Computed values

Bi-doped 4H-SiC (P6₃mc, 1.56% of C sites substituted, 7.6×10²⁰ cm⁻³), periodic array of neutral dopants, site beside 4 Si (hexagonal), at the undoped r2SCAN lattice, site symmetry 3m, no spin-orbit coupling by LAK on r²SCAN geometries (remark: not checked against measurements; another form is close in energy, and other methods may prefer it; its carriers are neither clearly free nor bound; the valence band edge is ill-defined) → energy of the lowest VBM-derived level in the doped crystal relative to the undoped VBM -0.169 eV, spectral weight of the lowest VBM-derived level 69 %, ΔE on doping of the 2nd-lowest split VBM level 0.602 eV, spectral weight of the second-lowest VBM-derived level 26 %